First-principles data

When Sr2VS4 (I4/mmm) is calculated with PBEsol, the density of states within about 0.2 eV of the Fermi level is 0.399 states/eV per atom, the spin polarisation near the Fermi level is 72.32 % and the largest spin moment on one atom is 0.600 μB. When NiZn3 (I4/mmm) is calculated with PBEsol, the density of states within about 0.2 eV of the Fermi level is 0.284 states/eV per atom and the mean Fermi velocity is 8.033 10⁵ m/s. When Ba3Co (Cmmm) is calculated with HSE06, the density of states within about 0.2 eV of the Fermi level is 0.556 states/eV per atom and the mean Fermi velocity is 3.971 10⁵ m/s. When WMo3 (P2/m) is calculated with BLYP, the density of states within about 0.2 eV of the Fermi level is 0.625 states/eV per atom and the mean Fermi velocity is 7.030 10⁵ m/s.